| compound | symmetry | theory | total magnetic moment per atom [μB/atom] |
|---|---|---|---|
| V2MnBaO8 | P-3 | r2SCAN+U | 0.2 |
| AuPd4Co | Pmmm | r2SCAN meta-GGA | 0.5 |
| MnMg5I12 | C2/m | r2SCAN+U+rVV10 | 0.0 |
| NbTlNaCl6 | P-31c | r2SCAN+rVV10 | 0.1 |
| Ra2AmNbO6 | Fm-3m | r2SCAN meta-GGA | 0.6 |
| Cr4Co8Al3Ge | R-3m | r2SCAN meta-GGA | 0.8 |
| VNiPt4 | C2/m | r2SCAN meta-GGA | 0.3 |
| UNiPb2S5 | Cmc21 | r2SCAN meta-GGA | 0.0 |
| Fe2Cs3Cl9 | P63/mmc | r2SCAN+U+rVV10 | 0.0 |
| MnYS3 | Pnma | r2SCAN meta-GGA | 0.8 |
| MnSr2KBr8 | P2/m | r2SCAN+U+rVV10 | 0.0 |
| AmLiFr2Br6 | Fm-3m | r2SCAN+rVV10 | 0.6 |
| VBaO3 | P1 | r2SCAN+U | 0.0 |
| Mg7La4Si6 | C2/m | r2SCAN meta-GGA | 0.0 |
| Ti5VN3 | Cmmm | r2SCAN meta-GGA | 0.0 |
| Al12CrMg16 | R3m | r2SCAN meta-GGA | 0.0 |
| FeBiIO6 | P-31c | r2SCAN meta-GGA | 0.0 |
| KPu(PO4)2 | C2/m | r2SCAN+U | 0.2 |
| NiPtCu | I4mm | r2SCAN meta-GGA | 0.3 |
| MnMoV6 | P4/mmm | r2SCAN meta-GGA | 0.0 |
| Pa2Tl3RbSe6 | C2/m | r2SCAN+rVV10 | 0.0 |
| Ag3KF6 | Cmmm | r2SCAN meta-GGA | 0.0 |
| FeHfH3 | Cmcm | r2SCAN meta-GGA | 0.0 |
| CrSr3P3 | Cmce | r2SCAN+rVV10 | 0.4 |
| TaCoRuIn | F-43m | r2SCAN meta-GGA | 0.0 |
| RuY2GeSi | C2/m | r2SCAN meta-GGA | 0.1 |
| CsW3Cl9 | P-3 | r2SCAN+U+rVV10 | 0.0 |
| PaCs2I6 | Fm-3m | r2SCAN+rVV10 | 0.0 |
| VCoSe3 | Ama2 | r2SCAN+rVV10 | 0.0 |
| AuGdSrTe2Se | Cmcm | r2SCAN+rVV10 | 0.0 |
| Mn3Ni9Ga3Al | Pm-3m | r2SCAN meta-GGA | 1.0 |
| Ti4Ag3YO12 | Im-3 | r2SCAN meta-GGA | 0.1 |